Calculations on CsRb₂AgF₅ (No. 71) with r²SCAN yield a shortest Ag–F distance of 2.19 Å, a shortest Rb–F distance of 2.75 Å and a shortest Cs–F distance of 3.22 Å.

With r2SCAN+rVV10, we obtain for Pb₂HgS₂I₂ (No. 12) a shortest Hg–S distance of 2.34 Å, a shortest Pb–S distance of 2.80 Å and a shortest Pb–I distance of 3.46 Å.

Calculations on Zr5FeAu2 (Pbam) with r²SCAN yield a shortest Zr–Fe distance of 2.33 Å and a shortest Zr–Au distance of 2.79 Å.

Calculations on HgTiMoO6 (P3) with r²SCAN yield a shortest Mo–O distance of 1.82 Å, a shortest Ti–O distance of 1.85 Å and a shortest Hg–O distance of 2.31 Å.

Calculations on La₃IrGa (No. 2) with r²SCAN yield a minimum Ga–Ga interatomic distance of 2.72 Å and a shortest La–Ir distance of 2.82 Å.

With r2SCAN+U+rVV10, we obtain for NaMn₃I₈ (No. 166) a shortest Mn–I distance of 2.88 Å and a shortest Na–I distance of 3.04 Å.

Calculations on VNi₂Pt₅ (No. 55) with r²SCAN yield a shortest V–Pt distance of 2.59 Å and a shortest Ni–Pt distance of 2.61 Å.

With r²SCAN, we obtain for In₅Pb₃ (No. 123) a minimum In–In interatomic distance of 3.28 Å, a shortest In–Pb distance of 3.43 Å and a minimum Pb–Pb interatomic distance of 3.48 Å.

Calculations on SrRhSn (No. 129) with r2SCAN+rVV10 yield a shortest Rh–Sn distance of 2.67 Å and a shortest Sr–Rh distance of 3.26 Å.

With r2SCAN+rVV10, we obtain for Mg2Al2Te2S3 (P-3m1) a shortest Al–S distance of 2.17 Å, a shortest Mg–S distance of 2.60 Å and a shortest Al–Te distance of 2.62 Å.

With r²SCAN, we obtain for RbKAgF₄ (No. 63) a shortest Ag–F distance of 2.14 Å, a shortest K–F distance of 2.62 Å and a shortest Rb–F distance of 2.67 Å.

Calculations on FrLuPo2 (R-3m) with r2SCAN+rVV10 yield a shortest Lu–Po distance of 3.13 Å and a shortest Fr–Po distance of 3.89 Å.